DFT results

Calculations on a surface O atom (bonded to H and In, and to Mg of the adsorbate; 0.1 Å above the adsorbate-free surface's top heavy atom) beside the adsorbed product of the step O-Mg(C5H5)* + H2O → O-Mg(OH)* + CpH (earlier: MgCp2 binds at O-H and loses Cp as CpH) on a-InGaZnO4 functionalized with OH at 6.9 groups/nm² (0.86 nm⁻² coverage) with PBEsol ΔSCF on r2SCAN+rVV10 geometries (remark: its lab check passed, but had no case like this; one small patch, and a learned potential made the glass; the surface is metastable, as it has a lower form; the product may have lower forms) yield an O 1s BE (vs. E_vac of the adsorbate-free surface, one-point calibration to experiment) of 536.20 eV and an O 1s core-level shift with respect to the substrate line of 1.56 eV.

Calculations on the gas-phase reaction Ta(CH3O)5 → TaO(CH3O)4 + CH3 with a collision-limit estimate on r2SCAN-D4//PBE0-D3(BJ) with Lindemann falloff (remark: not checked against measurements) yield a log₁₀ kub (s⁻¹), upper bound at T = 300 °C and p(N2) = 100 Pa of -11.1.

With r2SCAN+rVV10, we obtain for H2O adsorbed on bare 4H-SiC(11-20) (coverage 0.93 per nm², intact) (remark: this method missed its lab check; the search probably missed a loosely bound state; at best metastable, as a reacted form is lower in r2SCAN+rVV10) an Ead (negative values indicate attraction to the surface) of 1.86 eV.

Calculations on anatase TiO2 co-doped with 1 B substituting for Ti and 1 interstitial H per 8 formula units (energetically preferred among sampled configurations, mechanically free, P1 structure, axes a ≤ b of the anatase parent cell) with LDA (remark: not checked against measurements; the cell is polar, so this may be a frozen ferroelectric's response; includes local shifts around the defects) yield an ionic dipole moment per unit volume from formal charges of 26.6 μC/cm2.

Calculations on the reaction 1/2 Br2(g) → Br(surface) on clean RuAl(110) surface after uptake of 8.0 Br atoms/nm² (1.00 nm² supercell) with RPBE//r2SCAN+rVV10 (remark: r2SCAN+rVV10 missed its lab check; r2SCAN+rVV10's magnetism here may be an artefact) yield a mean reaction energy between zero coverage and this coverage of -1.42 eV and a mean reaction energy between 4.0 nm⁻² and this coverage of -1.17 eV.

With r2SCAN+rVV10, we obtain for a single carbon atom on an unsupported h-BN monolayer missing one nitrogen atom (the relaxed defect's two sides differ, and one is called the upper, where it lands from below) a height above the sheet's mid-plane of -0.05 Å, a Bader net charge Q_C of -2.13 e, a magnetic moment in the PAW sphere of C of 0.31 μB, a smallest separation between the guest carbon and any boron atom of the host sheet of 1.50 Å, a maximum atomic displacement Δr_max within the membrane of 0.30 Å and a total magnetization of 1 μ_B.

Calculations on a C atom (in CH3; bonded to 3 H, and to Ru of the surface; one of 2 alike) of reacted GaMe3 (split into CH3Ga (on Ru) and 2 × CH3 (on Ru)) on Ru(0001) with a quarter monolayer of atomic oxygen adsorbed at hcp hollows in a (2×2) arrangement (0.99 nm⁻² coverage) with RPBE ΔSCF on r2SCAN+rVV10 geometries (remark: not checked against measurements; other products may be lower) yield a ΔEB(C 1s) relative to gas-phase TMGa (C bound to 3 H and Ga), with Φ of the adsorbate-free surface added to the adsorbate's EB of -1.99 eV.

With G₀W₀@r2SCAN + r2SCAN relaxation energies, we obtain for the point defect N(F) in cubic CaF2 (remark: the host's gap may be too narrow; not converged with the cell's size; not checked against measurements) a (+/2+) charge transition level above the VBM of 3.45 eV and a (2-/-) charge transition level above the VBM of 8.87 eV.

With transition-state theory with Eckart tunneling on PBE0-D3(BJ)//ωB97X-D3(BJ), we obtain for the gas-phase reaction MoO2Br2 + Si(OCH3)(OSiH3)3 → MoO2(OSi(OSiH3)3)Br + CH3Br (second reactant: a molecular model of a methoxy group; surface modeled: silica) (remark: not checked against measurements) a log10 of the bimolecular rate constant in cm³/(molecule·s) at 100 °C (high-pressure limit) of -44.5, a log10 of the bimolecular rate constant in cm³/(molecule·s) at 200 °C (high-pressure limit) of -38.8, a log10 of the bimolecular rate constant in cm³/(molecule·s) at 300 °C (high-pressure limit) of -34.9 and a log10 of the bimolecular rate constant in cm³/(molecule·s) at 400 °C (high-pressure limit) of -32.2.

With r2SCAN + SOC, we obtain for CaPd2As2 [I4/mmm] (r2SCAN structure) an areal ballistic conductance for transport normal to the (001) plane of 0.620 ×10¹⁵ S/m², an areal ballistic conductance for transport normal to the (100) plane of 0.460 ×10¹⁵ S/m², an areal ballistic conductance for transport normal to the (110) plane of 0.467 ×10¹⁵ S/m², an areal ballistic conductance for transport normal to the (101) plane of 0.488 ×10¹⁵ S/m² and an areal ballistic conductance for transport normal to the (111) plane of 0.476 ×10¹⁵ S/m².

With r2SCAN with semicore states, we obtain for a Ga atom (bonded to 4 O at 1.83 to 1.88 Å) (the 2nd highest in coupling of 3 such) in amorphous Ga-Zn mixed oxide with a molar Ga-to-Zn ratio of 1:2 (defect-free quenched configuration #2) (remark: such values missed their lab check; a learned potential made the glass; the sign means little, as η is near 1) a ⁷¹Ga NMR quadrupolar coupling parameter C_Q of 14.3 MHz.

Calculations on the dissociative (e,2e) reaction of gas-phase WSCl leading to neutral WCl and the S⁺ ion with ωB97M-V//ωB97X-D3(BJ) (remark: not checked against measurements) yield a thermochemical reaction threshold ΔE(0 K) of 15.84 eV.

With RPBE on r2SCAN geometries, we obtain for Co migration by the interstitial mechanism in Ta2C [P-3m1] (remark: not checked against measurements) a migration energy in the (001) plane of 2.43 eV, an upper bound on the migration barrier for three-dimensional diffusion of 3.51 eV and a formation energy of the highest transition state for Co migration, referenced to bulk Co of 6.29 eV.

With BEEF-vdW on rescaled rev-vdW-DF2 geometries, we obtain for B in place of one N atom in the top plane of the N-terminated ε-TaN(10-11) surface (remark: the same calculation in rev-vdW-DF2 missed its lab check on pure metals) a substitution energy (B taken from gaseous BH3 minus 3/2 H2, N returned to gaseous NH3 minus 3/2 H2) of 1.76 eV and a solute segregation energy (zero at the corresponding site 4.8 Å deep, negative where this site is more stable) of 0.94 eV.

Calculations on a surface O atom (bonded to 2 Ta; 3.0 Å below the surface's top heavy atom; one of 10 alike) of a-Ta2O5 functionalized with OH at 4.7 groups/nm² with HSE06 ΔSCF on r2SCAN+rVV10 geometries (remark: its lab check passed, but had no case like this; one small patch, and a learned potential made the glass; the surface is metastable, as it has a lower form) yield an O 1s XPS binding energy on the vacuum scale with single-line experimental calibration of 535.36 eV and an O 1s core-level shift with respect to the substrate line of 0.04 eV.

With transition-state theory on r2SCAN+rVV10 (no better than guessing on published processes), we obtain for the initial uptake of HfI4 after the inhibitor acetic acid (100 Pa; a layer with a one-molecule gap in each cell wherever it stays) on bare W(110) versus amorphous Si3N4 with 4.3 NH2 and 4.3 NH per nm² (precursor gas at 10 Pa) (remark: this method missed its lab check on sticking probabilities; first steps on ideal surfaces, not a film's selectivity; one patch of a glass that a learned potential made; the limits are for a further step that takes 1 s or no time; the slab has a lower form; this approach missed its lab check on selectivity; uptake on Si3N4 is rough; uptake on W(110) is rough) a lower bound on log10 of the ratio of uptake rates, W(110) to Si3N4, at 150 °C of -29.7, a lower bound on log10 of the ratio of uptake rates, W(110) to Si3N4, at 250 °C of -27.5, a lower bound on log10 of the ratio of uptake rates, W(110) to Si3N4, at 350 °C of -26.0, an upper limit of log10 of the uptake rate on W(110) over that on Si3N4 at 150 °C of -18.4, an upper limit of log10 of the uptake rate on W(110) over that on Si3N4 at 250 °C of -12.2 and an upper limit of log10 of the uptake rate on W(110) over that on Si3N4 at 350 °C of -10.2.

With LDA, we obtain for orthorhombic Pca2_1 ZrO2 with Gd and Si on 6.25% and 3.12% of the cation sites and compensating V_O on 1.56% of the O sites (σ = 0, Zr29Gd2SiO63 SQS (one configuration), lowest path found for P reversal of 32 f.u., no constraint on the path) (remark: not checked against measurements; its saddle is one of uniform reversal) an activation barrier for ferroelectric switching of 30.1 meV per formula unit.

Calculations on the gas-phase dissociative electron attachment e⁻ + Zr(OiPr)2 → Zr(OiPr) + OiPr⁻ with r2SCAN-D4//ωB97X-D3(BJ) (remark: not checked against measurements; a ground state's spin is unsure) yield a thermochemical reaction threshold ΔE(0 K) of 3.28 eV.

With a collision-limit estimate on ωB97M(2)//PBE0-D3(BJ), we obtain for the gas-phase reaction Nb(NtBu)(NH2)3 → Nb(NtBu)(NH2)2 + NH2 (remark: not checked against measurements) an upper bound on log10(k∞/s⁻¹) at 200 °C of -24.8, an upper bound on log10(k∞/s⁻¹) at 300 °C of -17.2 and an upper bound on log10(k∞/s⁻¹) at 400 °C of -12.0.

Calculations on one H2 molecule in fluorosilicate glass (SiOF) with 7% F (modelled as Si36F8O68) (at one cell's lowest site, centred 2.97 Å from the nearest atom of the undisturbed glass, closest contact H to F 2.71 Å) with r2SCAN on r2SCAN+rVV10 geometries (remark: not checked against measurements; the glass is a bond-switching model) yield a solution energy E_sol (gas-phase reference, negative = bound) of -0.04 eV.

With r²SCAN, we obtain for an O atom (bonded to 3 Ga; 3.96 Å from the defect) at interstitial H (charge -1; as a hydroxyl; nearest metals Ga at 2.5 Å, In at 2.6 Å, Ga at 2.7 Å, Ga at 3.0 Å and Ga at 3.1 Å) in amorphous In-Ga mixed oxide with a molar In-to-Ga ratio of 1:5 (remark: not checked against measurements; a learned potential made the glass; metals trap two of the electrons, and in HSE06 such forms are almost never as stable as charge +1; without the cell's charged background, about 0.2 eV higher per unit of positive charge; with the core hole its sign may differ) an initial-state O 1s binding energy relative to the average for oxygen in the defect-free film of 0.27 eV and an initial-state O 1s core-level binding energy shift relative to the same atom in the defect-free structure of 0.06 eV.

With rev-vdW-DF2, we obtain for the ALD surface step HCOOH* + O* → HCOO* + OH* on Mo(110) with 10.7 nm⁻² of preadsorbed O (supercell area of 1.12 nm²) (remark: this method missed its lab check on clean surfaces' barriers; the layer rearranges into a lower form than its reference; the layer has a lower arrangement that the search missed) a reaction barrier referenced to the separately adsorbed reactants of 0.26 eV.

Calculations on a Ge atom (in GeH3; bonded to 3 H, and to Si of the surface) of reacted GeH4 (split into GeH3 (on Si) and H (on Si)) on bare Si(100) in the p(2×2) buckled-dimer reconstruction (0.85 nm⁻² coverage) with PBEsol ΔSCF on r2SCAN+rVV10 geometries (remark: its lab check passed, but had no case like this; a 3p hole stands in for the 3d one; other products may be lower) yield a Ge 3d5/2 BE (vs. E_vac of the adsorbate-free surface, one-point calibration to experiment) of 35.01 eV.

With transition-state theory on optB88-vdW//r2SCAN+rVV10, we obtain for the reaction OH* + aniline → NHPh* + H2O on GaN(0001) with 0.75 ML OH + 0.25 ML H2O on the surface Ga atoms (A = 1.05 nm², P = 10 Pa) (remark: r2SCAN+rVV10 missed its lab check on sticking probabilities; other bonds change too; the polar slab has an unscreened field; the slab has a lower form) an Arrhenius activation energy Ea with the adsorbed state as initial state, T = 250 °C of 1.17 eV, a decadic logarithm of the rate coefficient in s⁻¹ for reaction out of the adsorbed state at 250 °C of -1.2, a common logarithm of the rate coefficient for the reverse process (per second) at 250 °C of 5.2 and a log10 of the probability of reaction per gas-surface collision at 250 °C of -11.7.

With GGA-PBEsol, we obtain for Au self-diffusion along the Σ5 (310)[001] symmetric tilt grain boundary in fcc Au (remark: the same calculation in r2SCAN missed its lab check; may depend on the cell's width) an activation energy for diffusion along [1-30] (including any defect formation energy) of 0.61 eV and a change in diffusion activation energy from bulk to boundary (direction of lowest activation energy) of -0.79 eV.

With HSE06, we obtain for the point defect Mg(i) in t-ZrO2 (remark: a lower state may be missing; this method missed its lab check on levels) a free-to-bound emission linewidth at 300 K (hole capture in charge state +1) of 0.67 eV.

With RPBE on rescaled r2SCAN geometries, we obtain for the V_Hf–F complex in cubic HfN [Fm-3m, No. 225] (F adjacent to 3 Hf and 4 N) (remark: not checked against measurements) a ZPE-uncorrected E_bind(F_i–vacancy) with attraction taken as positive of 1.51 eV and a vacancy trap binding energy for the fluorine interstitial (attraction positive, r2SCAN ZPVE included) of 1.54 eV.

Calculations on the gas-phase dissociative ionization e⁻ + AlH2Et → AlHEt⁺ + H + 2 e⁻ with B2GP-PLYP-D3(BJ)//ωB97X-D3(BJ) (remark: not checked against measurements) yield a thermochemical reaction threshold ΔE(0 K) of 9.98 eV.

Calculations on electron-induced dipolar dissociation (DD) of an isolated SrH molecule into Sr⁺ and H⁻ with PBE0-D3(BJ)//ωB97X-D3(BJ) (remark: not checked against measurements) yield a thermochemical reaction threshold ΔE(0 K) of 6.79 eV.

With LAK + defect scattering theory, we obtain for the point defect Ag(Al) in cubic Al [Fm-3m, No. 225] a specific residual resistivity (dilute limit) of 1.26 μΩ cm per at.%.

With r2SCAN+rVV10, we obtain for the reaction O-H* + In(NMe2)3 → O-In(NMe2)2* + HNMe2 (first ligand exchange) on hydroxylated wurtzite ZnO(0001) surface with a bridging OH density of 5.6 nm⁻² (1.08 nm² supercell) (remark: the polar slab has an unscreened field) a difference in zero-point energy between the transition state and the adsorbed state of -0.10 eV, a ZPE correction to the apparent activation barrier, measured from the separated reactants of -0.04 eV, a ΔZPE_ads before reaction of 0.06 eV and a difference in zero-point energy between the separated products and the separated reactants (products minus reactants) of 0.10 eV.

Calculations on the sixth transition state in the aqueous oxidation of the Ge-Si bond of Ge(OH)2F-SiH3 (a cluster model of SiGe) by HO2⁻ (3 further explicit waters, etchant at 1 mol/L, multistep oxidation; at this point: Ge-O forms, O-O breaks and H transfer) with ωB97M-V/SMD//B3LYP-D4 yield a charge of the central Ge in Knizia's intrinsic atomic orbital scheme of 0.98 e, an IAO partial charge of the leaving silicon atom of 1.03 e and a Wiberg bond index of the forming Ge–O bond of 0.33.